Task: estimate the LAK on r2SCAN geometries result for a Zn atom (neighbours O at 1.90, 1.92, 1.94 and 2.12 Å; nearest metal Zn at 2.66 Å; 3.96 Å from the defect) at interstitial H (charge 0; as H on metal; nearest metals Zn at 1.7 Å, Zn at 2.0 Å, Zn at 3.0 Å, Zn at 3.2 Å and In at 3.3 Å) in amorphous In-Ga-Zn oxide (In:Ga:Zn = 1:1:4) (remark: a learned potential made the glass; the structure isn't a minimum in HSE06; the isotropic part lacks core polarization; this form is never the stable one in HSE06).
Answer: isotropic ⁶⁷Zn hyperfine coupling constant -8.6 MHz, principal ⁶⁷Zn hyperfine coupling constant of smallest magnitude -7.4 MHz, principal ⁶⁷Zn HFCC (middle in magnitude) -7.9 MHz and largest-magnitude principal value of the ⁶⁷Zn hyperfine tensor -10.5 MHz

Task: estimate the r2SCAN result for a Zn atom (neighbours O at 1.88, 1.94 and 1.95 Å; nearest metal Zn at 2.82 Å; 2.14 Å from the defect) at an O vacancy (charge +1; the missing O was bonded to 4 Zn; nearest metals Zn at 1.9 Å, Zn at 1.9 Å, Zn at 2.1 Å, Zn at 2.8 Å and Ga at 3.3 Å) in amorphous ternary oxide containing gallium and zinc in a mole ratio of 1 to 1 (remark: not checked against measurements; a learned potential made the glass; the isotropic part lacks core polarization; this form is never the stable one in HSE06).
Answer: isotropic ⁶⁷Zn hyperfine coupling constant 18.2 MHz, principal ⁶⁷Zn hyperfine coupling constant of smallest magnitude 14.6 MHz, principal ⁶⁷Zn HFCC (middle in magnitude) 17.8 MHz and largest-magnitude principal value of the ⁶⁷Zn hyperfine tensor 22.3 MHz

Task: estimate the r2SCAN result for a Zn atom (neighbours O at 1.94, 1.95, 1.98 and 2.18 Å; nearest metal Ga at 2.78 Å; 2.96 Å from the defect) at interstitial H (charge 0; as H on metal; nearest metals Zn at 1.8 Å, Ga at 2.8 Å, Zn at 2.9 Å, Zn at 3.0 Å and Zn at 3.2 Å) in amorphous In-Ga-Zn oxide (In:Ga:Zn = 1:3:6) (remark: a learned potential made the glass; the structure isn't a minimum in HSE06; the isotropic part lacks core polarization; this form is never the stable one in HSE06).
Answer: isotropic ⁶⁷Zn hyperfine coupling constant -5.3 MHz, principal ⁶⁷Zn hyperfine coupling constant of smallest magnitude -5.2 MHz, principal ⁶⁷Zn HFCC (middle in magnitude) -5.3 MHz and largest-magnitude principal value of the ⁶⁷Zn hyperfine tensor -5.3 MHz

Task: estimate the LAK on r2SCAN geometries result for a Zn atom (neighbours O at 1.98, 2.02, 2.03 and 2.18 Å; nearest metal Zn at 2.92 Å; 2.1 Å from the defect) at an O vacancy (charge +1; the missing O was bonded to 4 Zn; nearest metals Zn at 1.9 Å, Zn at 2.1 Å, Zn at 2.3 Å, Zn at 2.4 Å and Zn at 3.4 Å) in amorphous In-Zn oxide (In:Zn = 1:3) (remark: not checked against measurements; a learned potential made the glass; the structure isn't a minimum in HSE06; it may ionize in a larger cell; the isotropic part lacks core polarization; this form is never the stable one in HSE06).
Answer: isotropic ⁶⁷Zn hyperfine coupling constant 42.9 MHz, principal ⁶⁷Zn hyperfine coupling constant of smallest magnitude 38.4 MHz, principal ⁶⁷Zn HFCC (middle in magnitude) 41.1 MHz and largest-magnitude principal value of the ⁶⁷Zn hyperfine tensor 49.1 MHz